Computed values

* TiSn₄S₂Se₈ (P3m1, trigonal), neutral S_Se (site 4 of 8), 45-site supercell: HSE06+D3 calculated maximum gap around the Fermi energy 0.788 eV, calculated HOMO-LUMO energy gap ΔE_HL 0.788 eV
* GaAl2N2As (P1), neutral N vacancy (next to 3 Al and 1 Ga), 24-atom cell: r2SCAN+SOC electronic density of states near the Fermi level (within about 0.4 eV) 0.125 states/eV per atom
* zirconium trisulphide (P2₁/m, monoclinic), Ag_Zr, 12.5% Ag doping: HSE06+D3(BJ) (remark: doubtful) calculated maximum gap around the Fermi energy 0.556 eV [lab value: undoped ZrS3 (monoclinic, P21/m): optical gap 2.17 eV (single crystal, optical transmission)]
* Rb₂SrCr₂O₈ (R3̄m, rhombohedral): DFT-PBEsol c44 18.28 GPa, highest zone-center phonon frequency of the computed cell 965.1 1/cm, VRH Poisson's ratio 0.333, longitudinal wave speed c_L in a polycrystal 3.871 km s⁻¹, polycrystalline transverse sound velocity 1.936 km s⁻¹, Debye temperature from elastic constants 258.2 K
* Mg₃HfTi₂N₆ (C2/m, monoclinic): DFT-HSE06 calculated maximum gap around the Fermi energy 1.524 eV, calculated HOMO-LUMO energy gap ΔE_HL 1.524 eV
* Ta₃WB₄ (Cm, monoclinic): DFT-PBEsol formation energy from the elements -0.8 eV atom⁻¹
* Bi₂Sb₄S₄Te₅, Ge_Bi (next to 2 S and 4 Te) in a sheet, 1-in-4 replacement: DFT-r2SCAN (remark: doubtful) electron affinity χ 5.1 eV
* Cu₂Sn₃ (R3̄c, rhombohedral), (0001) face, d_slab = 10.5 Å: DFT (LDA) electronic density of states near the Fermi level (within about 0.2 eV) 0.507 states/eV per atom
* Al2O3 (Cmc21), (100) surface, 9.7 Å film: DFT-HSE06 electron affinity χ 5.8 eV [lab value: Al2O3 (amorphous): electron affinity 3 eV]
* Ba₃Ni₂O₆ (I4/mmm, tetragonal), (101) face, d_slab = 7.6 Å: DFT-r2SCAN IP 4.4 eV
* LiAl₂Pt₃Pd₆ (C2/m, monoclinic): PET-OMAD-S (machine-learned potential) polycrystalline transverse sound velocity 2.221 km s⁻¹, Debye temperature from elastic constants 307.1 K
* wadsleyite (dimagnesium silicate) (Imma, orthorhombic), Se_Si, 1-in-4 replacement: CAM-B3LYP calculated maximum gap around the Fermi energy 8.482 eV, calculated HOMO-LUMO energy gap ΔE_HL 8.482 eV [lab value: undoped Mg2SiO4 (forsterite, Pnma): band gap 8.4 eV (single crystal)]